With r2SCAN and r2SCAN+rVV10, we obtain for BaTeS₂ (Imm2) (remark: signs depend on the cell's orientation) an electrons' part of the Pockels coefficient (r51) of -0.41 pm/V, an electrons' part of the Pockels coefficient (r33) of 2.09 pm/V, an electrons' part of the Pockels coefficient (r42) of 0.11 pm/V, an electrons' part of the Pockels coefficient (r13) of -0.43 pm/V and an electrons' part of the Pockels coefficient (r23) of 0.09 pm/V.

Calculations on MgS (magnesium monosulfide) (R3m) with r2SCAN (remark: signs depend on the cell's orientation) yield an electrons' part of the Pockels coefficient (r33) of -0.27 pm/V, an electrons' part of the Pockels coefficient (r13) of 0.21 pm/V, an electrons' part of the Pockels coefficient (r51) of 0.21 pm/V and an electrons' part of the Pockels coefficient (r22) of 0.11 pm/V.